DFT results

1. ZnHgV$_2$O$_7$ [C2, monoclinic], C2 chemical order, 33% hetero-pairs: PBEsol onset of strong absorption (10 per μm) 2.494 eV, reflectance at 589 nm 24.76 %, refractive index at 589 nm 2.957, extinction coefficient at 589 nm 0.252, refractive index at 193 nm 1.769, extinction coefficient at 193 nm 1.580
2. Kr [Fm-3m, cubic]: HISS onset of strong absorption (10 per μm) 9.778 eV, reflectance at 589 nm 3.000 %, refractive index at 589 nm 1.419, extinction coefficient at 589 nm 0.000, refractive index at 193 nm 1.498, extinction coefficient at 193 nm 0.000 [experiment: Kr (solid, Fm-3m): refractive index = 1.367 (at 589 nm, 67 K)]